Calculated properties

When monoclinic Fr4Sb2Se5 in Cm, #8 is calculated with r2SCAN+rVV10, the formation enthalpy is -1.0 eV/atom. When cubic Sc7Hf in Fm-3m, #225 is calculated with DFT-r2SCAN, the shortest Sc–Hf bond length is 3.26 Å and the nearest-neighbour spacing d(Sc–Sc) is 3.26 Å. We ran DFT-r2SCAN on triclinic K8Cr4UO18(NO3)2 in P-1, #2 and found that its electric field gradient Vzz at U is 86.2 ×10²¹ V/m², its EFG asymmetry parameter η at the U site is 0.11, its electric field gradient Vzz at N is -0.153 ×10²¹ V/m², its EFG asymmetry parameter η at the N site is 0.34, its modulus of the nitrogen nuclear quadrupole coupling e²Qq/h is 0.076 MHz and its maximum nitrogen nuclear quadrupole resonance (NQR) frequency is 0.063 MHz. We ran DFT-r2SCAN on Ni2GaSeS2 in P1 and found that its elastic constant C24 is 7.3 GPa, its elastic constant C25 is -13.4 GPa, its elastic constant C26 is -4.8 GPa, its elastic constant C34 is -9.9 GPa, its elastic constant C35 is 7.3 GPa and its elastic constant C36 is 6.3 GPa. When orthorhombic C8H5KO4 in Pca21, #29 is calculated with r2SCAN+rVV10, the elastic constant C44 is 5.7 GPa, the elastic constant C55 is 8.9 GPa and the elastic constant C66 is 10.0 GPa. We ran r2SCAN+U+rVV10 shifted to the HSE06 gap on Tl2CoCl4 in P21/m and found that its long-wavelength refractive index is 1.95, its optical dielectric constant is 3.80, its refractive index at 589 nm is 2.00, its birefringence in the long-wavelength limit is 0.055, its birefringence at 589 nm is 0.061 and its Abbe number Vd is 25. When tetragonal AgAuTe2 in P4/mmm, #123 is calculated with DFT-HSE06, the calculated band gap is 0.0 eV. We ran r2SCAN+rVV10 shifted to the HSE06 gap on rhombohedral Cs3CeY3Se8 in R-3m, #166 and found that its calculated absorption edge offset above Eg is 0.35 eV, its direct absorption edge (α = 10 μm⁻¹) is 2.58 eV, its direct absorption coefficient at 589 nm is 0.12 per μm and its ideal solar cell efficiency for a 0.5 μm thick absorber with direct absorption only is 14.7 %. We ran DFT-r2SCAN on rhombohedral Mg4NiRh3 in R-3m, #166 and found that its Re εr at 633 nm wavelength is -7.6 and its ε″(633 nm) is 16. We ran r2SCAN+rVV10 on monoclinic C10H9Cl4N3Pt in P21/m, #11 and found that its electron effective mass for density of states calculations is 3.7 m0, its Nc at 300 K is 1.8e+20 cm⁻³, its gap to the next-higher conduction band is 0.00 eV, its valence-band hole effective mass is 1.6 m0, its hole density-of-states effective mass is 3.3 m0 and its effective density of states in the valence band at 300 K is 1.5e+20 cm⁻³. When rhombohedral BiMnSe2 in R-3m, #166 is calculated with r2SCAN+rVV10, the absolute value of the spin moment μS at the Mn site (SOC included) is 3.83 μB and the net spin magnetisation including spin-orbit coupling is 3.94 μB per formula unit. We ran DFT-r2SCAN on tetragonal La2CrIr3P4 in P-4m2, #115 and found that its N(EF) with SOC is 0.35 per eV per atom and its SOC-corrected cohesive energy is 5.50 eV/atom.